Calculated properties

[ωB97M-V//ωB97X-D3(BJ)] the gas-phase dissociative ionization e⁻ + B(NH2) → B⁺ + NH2 + 2 e⁻ (remark: not checked against measurements): thermochemical threshold energy at 0 K = 13.95 eV
[B2GP-PLYP-D3(BJ)//ωB97X-D3(BJ)] loss of Br⁻ from MoClBr2 on gas-phase electron attachment to leave neutral MoClBr (remark: not checked against measurements): thermochemical threshold energy at 0 K = 0.19 eV
[ωB97M-V//ωB97X-D3(BJ)] the gas-phase dissociative ionization e⁻ + TiBr3 → TiBr2⁺ + Br + 2 e⁻ (remark: not checked against measurements): thermochemical threshold energy at 0 K = 11.66 eV
[PBE0-D3(BJ)//ωB97X-D3(BJ)] EI fragmentation GaCl2(NH3) + e⁻ → [NH3]⁺ + GaCl2 + 2e⁻ (gas phase) (remark: not checked against measurements): thermochemical threshold energy at 0 K = 10.95 eV
[r2SCAN-D4//ωB97X-D3(BJ)] gas-phase dissociative electron attachment e⁻ + SnMe3(OMe) → SnMe2(OMe) + CH3⁻ (remark: not checked against measurements): thermochemical threshold energy at 0 K = 2.74 eV
[B2GP-PLYP-D3(BJ)//ωB97X-D3(BJ)] reaction CF3CH2OH(g) + e⁻ → CF3CH2(g) + OH⁻(g), parent molecule: 2,2,2-trifluoroethanol (remark: not checked against measurements): thermochemical threshold energy at 0 K = 2.19 eV
[B2GP-PLYP-D3(BJ)//ωB97X-D3(BJ)] F⁺ fragment ion production via e⁻ + ZrF3(NH2) → ZrF2(NH2) + F⁺ + 2e⁻ in the gas phase (remark: not checked against measurements): thermochemical threshold energy at 0 K = 24.03 eV
[ωB97M-V//ωB97X-D3(BJ)] gas-phase dissociative ionization e⁻ + iPrOH → (CH3)2COH⁺ + H + 2 e⁻, parent molecule: isopropanol: thermochemical threshold energy at 0 K = 9.98 eV
[ωB97M-V//ωB97X-D3(BJ)] gas-phase dissociative electron attachment e⁻ + SiH2(OMe)2 → SiH2(OMe) + OCH3⁻ (remark: not checked against measurements): thermochemical threshold energy at 0 K = 3.56 eV
[ωB97M-V//ωB97X-D3(BJ)] gas-phase dissociative electron attachment e⁻ + SnCl2(NCMe) → SnCl2⁻ + MeCN, NCMe: acetonitrile (remark: not checked against measurements): thermochemical threshold energy at 0 K = -0.97 eV
[PBE0-D3(BJ)//ωB97X-D3(BJ)] the gas-phase dissociative ionization e⁻ + InF3(PMe3) → InF3 + PMe3⁺ + 2 e⁻ (remark: not checked against measurements): thermochemical threshold energy at 0 K = 9.28 eV
[CCSD(T)//ωB97X-D3(BJ)] gas-phase dissociative electron attachment e⁻ + PMe2(SMe) → PMe(SMe) + CH3⁻ (remark: not checked against measurements): thermochemical threshold energy at 0 K = 2.83 eV